Computed values

- Nb3Te2 [I4/mmm, No. 139]: PBEsol+DMFT highest long-lived on-site d-electron moment in the paramagnetic (PM) phase 0.093 μ_B, maximum instantaneous local moment of a d shell 1.747 μ_B, quasi-particle mass in units of the bare band mass 1.098
- AgW [P4/nmm, No. 129]: GGA-PBEsol ab-plane electron-phonon resistivity at 300 K 14.39 micro-ohm cm, 300 K lattice-scattering resistivity along c 24.44 micro-ohm cm, λ 0.255, electronic mean free path ℓ at 300 K 9.829 nm
- Ag2CoO2S2Sr2 [I4/mmm, No. 139]: HSE06 magnetic moment 0.32 Bohr magnetons per atom
- WNbMoAl [P4mm]: GGA-PBEsol DOS within ~0.2 eV of EF 0.930 states/eV per atom, Voigt–Reuss–Hill shear modulus 63.47 GPa, Hill-averaged Young's modulus 172.9 GPa, elastic stiffness constant C11 257.4 GPa, elastic stiffness constant C12 185.3 GPa, elastic stiffness constant C13 185.4 GPa
- BeHgS2 [R3m, No. 160]: ωB97X calculated min. direct gap 6.451 eV
- B4VZr [P6/mmm, No. 191], 1/1 superlattice: HSE06 DOS within ~0.4 eV of EF 0.258 states/eV per atom
- PtAu5 [Cmmm]: SevenNet-l3i5 (machine-learned potential) frequency of the lowest Γ-point optical mode (negative values denote imaginary frequencies) 54.17 1/cm
- Ga2GeLi [P4/mmm, No. 123]: r²SCAN bulk modulus K 57 GPa
- Co2Cu2NiPt [P4/mmm, No. 123]: OFR2 magnetic moment 0.70 Bohr magnetons per atom
- AgGaNi2 [P4/mmm, No. 123]: HSE06 frequency of the lowest Γ-point optical mode (negative values denote imaginary frequencies) 103.8 1/cm
- CsInBr2 [R-3m]: LAK average volume per atom 43.7 A^3/atom
- S6Te2V3W [P3m1, No. 156]: optB86b-vdW DOS within ~0.4 eV of EF 0.430 states/eV per atom, spin polarization P close to the Fermi level -31.23 %, largest on-site spin moment 0.808 μ_B
- K4BrCl3 [Imm2]: r²SCAN calculated E_gap 5.09 eV
- NbSbP2O10 [P4mm]: SevenNet-0 (machine-learned potential) average volume per atom 12.2 A^3/atom
- MgCdTeS [Pm], +1.8% shear strain between [001] and [010]: HSE06 calculated min. direct gap 1.898 eV, strain energy 0.365 meV per atom, shear component of the stress tensor 0.219 GPa
- Nb7Ta2 [C2/m, No. 12], (100) biaxial strain, ε = -1%: HSE06 average volume per atom 17.8 A^3/atom